Within r2SCAN, a neutral Ti vacancy (site 5 of 5) in ZrTi7C4 (Pm) (36-atom cell, from the pure elements) is found to have an energy of formation of 4.51 eV. Y2S2Te (Immm) was studied in PBEsol (remark: doubtful: it relaxed to a cell whose proportions differ from the given one's by over 8%), where its B0 equals 50 GPa. Within LDA, the (001) surface of GeSiO4 (P-421m) (5.6 Å film) is found to have a computed E_gap of 2.92 eV. Within SG4, VWTaC3 (P3m1) is found to have a density of states within about 0.2 eV of the Fermi energy of 0.495 states/eV per atom. Within r2SCAN, SnSi6 (R3m) is found to have a unit cell dimension a of 3.960 angstrom and a lattice parameter c of 68.16 angstrom. A slab cut parallel to the (110) plane of EuIn4 (about 9 Å thick, with magnesium in place of the outermost indium) was studied in r2SCAN+SOC, where its work function equals 3.27 eV. Within HISS, Ba4AgIn (P4/mmm) is found to have a computed E_gap of 0.00 eV. Within BEEF-vdW, Sn substituting for V in Ti2V2C3N (R-3m) (1 in 8) is found to have a density of states within about 0.4 eV of the Fermi energy of 0.454 states/eV per atom. Within MACE-MPA-0 (machine-learned potential), Zr at the Sb position in famatinite Cu3SbS4 (1 in every 4 substituted) is found to have a ΔE_sub of -3.62 eV. A neutral Sb-site vacancy (site 2 of 3) in Al6AsSb5 (Pmm2) (48-atom supercell, elemental reference states) was studied in r2SCAN+SOC (remark: doubtful: it includes the strain energy of another functional's geometry), where its energy of formation equals 3.88 eV. Within HSE06, the (110) ZrNbMn2 surface (Fm-3m) (6.5 Å slab) is found to have a magnetic moment per atom of 0.99 μB/atom. Sn substituting for Sb in In4P2AsSb (P-4m2) (1 in 4) was studied in HSE06, where its computed HOMO-LUMO energy gap ΔEHL equals 0.000 eV and its highest spin magnetic moment among all atomic sites equals 0.236 Bohr magnetons. A neutral In vacancy (site 4 of 5) in In5Ga3As3Sb5 (Cm) (32-atom cell, from the pure elements) was studied in rev-vdW-DF2 (remark: doubtful: it includes the strain energy of another functional's geometry), where its energy of formation equals 1.48 eV. Within PBEsol, Li2HgHF6 (C2/m) is found to have a lowest Γ-point phonon frequency excluding acoustic modes (imaginary reported as negative) of 103.9 cm-1. Within HSE06, Ag2GaAl6 (C2/m) (remark: doubtful: it includes the strain energy of another functional's geometry) is found to have an E_f of 0.04 eV/atom. the (101) Ta4CoSi surface (P4/mcc) (7.7 Å slab) was studied in r2SCAN, where its density of states within about 0.2 eV of the Fermi energy equals 0.846 states/eV per atom. the (100) Mg3MnO4 surface (I4/mmm) (4.3 Å slab) was studied in HSE12 (remark: not the ground state; doubtful: this k-mesh is coarse for a metal), where its ionisation energy equals 4.21 eV. Within r2SCAN, the (101) Cs2TeI4 surface (I4/mmm) (6.4 Å slab) is found to have a computed E_gap of 2.00 eV. Within r2SCAN, the (11-20) SrCu3 surface (P6_3/mmc) (10.4 Å slab) is found to have a ⟨dNN⟩ of 2.545 angstrom, a slab thickness between the outermost nuclei of 8.723 angstrom and a shortest nearest-neighbor distance of 2.384 angstrom. Within HSE12s, the (100) ScRuNiSi2 surface (I-4m2) (5.8 Å slab) (remark: doubtful: it includes the strain energy of another functional's geometry) is found to have a surface energy of 2.29 J m⁻². LaCu2InO4 (P-3m1) was studied in MACE-MPA-0 (machine-learned potential), where its E_f equals -1.80 eV/atom. Neutral Te on the Pd site (site 4 of 4) in Pd9Ni2Te (P4/mmm) (24 atoms/cell) was studied in PBEsol, where its average nearest-neighbor outward relaxation at the defect site equals 0.048 angstrom and its largest atomic shift in the host crystal equals 0.242 angstrom. Cl at the Se position (next to 1 Cd, 2 Hg and 1 Zn) in Cd2HgZn3Se6 (Cm) (1 in every 18 substituted) was studied in r2SCAN, where its unit cell dimension a equals 15.61 angstrom, its lattice parameter b equals 4.143 angstrom, its lattice parameter c equals 10.05 angstrom, its mean distance between the dopant and its 4 nearest neighbours equals 2.792 angstrom and its relative change in mean atomic volume equals 1.188 %. Sc at the Al position in Co2AlSi2 (P-3m1) (1 in every 9 substituted) was studied in SCAN+rVV10, where its density of states within about 0.4 eV of the Fermi energy equals 0.334 states/eV per atom. BaSr2Pd2 (Cmc2_1) was studied in PET-MAD-S 1.6 (machine-learned potential), where its B0 equals 25 GPa. Within HISS+SOC, Mg2Pb2Se3Te (P1) is found to have a computed minimum direct band gap of 1.331 eV. Ba2Ga3Si (P-6m2) was studied in PBEsol, where its density of states within about 0.2 eV of the Fermi energy equals 0.681 states/eV per atom, its G_VRH equals 33.12 GPa, its VRH-averaged elastic modulus E equals 80.18 GPa, its stiffness matrix element C11 equals 96.58 GPa, its stiffness matrix element C12 equals 31.12 GPa and its stiffness matrix element C13 equals 21.36 GPa. As measured, AlSb (F-43m) has a shear modulus of 32.5 GPa (isotropic average). As measured, AlSb (zincblende, F-43m) has a Young's modulus of 79.4 GPa (isotropic polycrystal average). AlSb (P6_3/mmc) was studied in PBEsol, where its density of states within about 0.4 eV of the Fermi energy equals 0.392 states/eV per atom, its G_VRH equals 21.21 GPa, its VRH-averaged elastic modulus E equals 57.56 GPa, its stiffness matrix element C11 equals 92.09 GPa, its stiffness matrix element C12 equals 54.01 GPa and its stiffness matrix element C13 equals 52.25 GPa. Within MACE-MPA-0 (machine-learned potential), Ti8In (I4/mmm) is found to have a B0 of 114 GPa. Within HSE06, the (100) WCrB2 surface (I4_1md) (6.0 Å slab) is found to have a computed E_gap of 0.00 eV. the (100) CeS2 surface (P4/nmm) (8.0 Å slab) was studied in r2SCAN+SOC (remark: doubtful: it includes the strain energy of another functional's geometry), where its surface energy equals 0.30 J m⁻². Within vdW-DF-C09, the (11-20) AgCuZn2 surface (R-3m) (4.1 Å slab) is found to have a work function of 3.71 eV.